- ZnAlSbTe (space group No. 160): r2SCAN+rVV10 energy of the cheapest swap of two unlike atoms 0.44 eV
- AgIrS2 (space group No. 11): DFT (r2SCAN) electronic permittivity by r2SCAN 10.93
- monoclinic double perovskite Sr2CaMoO6, (111) facet: DFT (r2SCAN) ionization potential 5.45 eV
- Sr3WN4 (space group P-421c): r2SCAN+rVV10 density 6.10 g/cm³, energy above competing phases 127 meV/atom, cohesive energy 5.26 eV/atom
- Ba3MgTl (space group No. 26), (100) facet: r2SCAN+rVV10 work function 2.27 eV
- TaMo (space group No. 65): DFT (r2SCAN) net magnetic moment 0.00 μB per atom
- Sc2Tc (space group No. 139): DFT (r2SCAN) volume 20.1 Å³ per atom
- Li2BaSnS4 (space group I-42m): r2SCAN+rVV10 net magnetic moment 0.00 μB per atom
- chalcopyrite MgGeAs2: G0W0 with the Wannier-Mott model (from r2SCAN) (remark: with the binding by the Wannier-Mott model) theoretical optical gap by G0W0 and the Bethe-Salpeter equation 1.69 eV, energy of the lowest direct exciton by G0W0 and the Bethe-Salpeter equation 1.69 eV
- ScInS3 (space group P3m1): optB86b-vdW net magnetic moment 0.00 μB per atom
- cubic Sc2O3 (space group No. 206): r2SCAN+rVV10 surface energy of the lowest termination of (001) 2.354 J/m²
- K2SiAs2 (space group No. 72): a fit to the RPA's screening (on r2SCAN's bands) inverse range of the screening 1.13 Å⁻¹
- InP: DFT (r2SCAN) bulk modulus 69 GPa [experimental value: bulk modulus 71 GPa (cubic)]
- TiCuGa2 (space group No. 123): r2SCAN+rVV10 volume 14.1 Å³ per atom
- Sr2GaTaO6 (space group I4/m): hybrid DFT (HSE06) theoretical band gap 5.74 eV
- Cs2AgBiF6 (space group No. 225): optB86b-vdW volume 20.6 Å³ per atom